Compound & Symmetry & System & Theory & Remark & Result \\
\hline
second transition state in the aqueous oxidation of the Ge-Si bond of Ge(SiH3)(OH)2-SiH3 (a cluster model of SiGe) by HO2⁻ & - & 2 further explicit waters, etchant at 1 mol/L, multistep oxidation; at this point: Si-O forms and Ge-O breaks & ωB97M-V/SMD//B3LYP-D4 & - & Ge-Si Wiberg bond order (bond to the leaving group) 0.94; intrinsic atomic orbital charge on the central Ge 0.84 e; intrinsic atomic orbital charge on the leaving Si 0.47 e \\
Zr$_4$Al$_3$ & P6/mmm, No. 191 & V$_{\mathrm{Zr}}$ defect, 2d Wyckoff site of Zr & r²SCAN + defect scattering theory & not checked against measurements & residual resistivity in the dilute limit (averaged over directions) 43.9 μΩ cm per at.%; residual resistivity in the dilute limit (along a) 60.9 μΩ cm per at.%; residual resistivity in the dilute limit (along c) 9.95 μΩ cm per at.% \\
Pd_Al defect 2.1 Å beneath the Al/Ni-terminated (110) surface of NiAl & - & - & BEEF-vdW on rescaled rev-vdW-DF2 geometries & the same calculation in rev-vdW-DF2 missed its lab check on pure metals & substitution energy (Pd taken from solid Pd, Al returned to solid Al) 1.05 eV; segregation energy (from the like site 4.2 Å deep, negative if this site is favored) 0.18 eV \\
fragmentation of surface-bound SiBr$_3$N(CH$_3$)$_2$ into surface-bound N(CH$_3$)$_2$ and SiBr$_3$ on the silicon-terminated (10$\bar{1}$1) face of MoSi$_2$ in its hexagonal form & - & - & harmonic transition-state theory on RPBE//rev-vdW-DF2 & the surface itself rearranges; a lower path, on which other bonds change too, may exist & log10 of the backward rate constant in s⁻¹ (300 °C, per site at unit coverages) -1.8 \\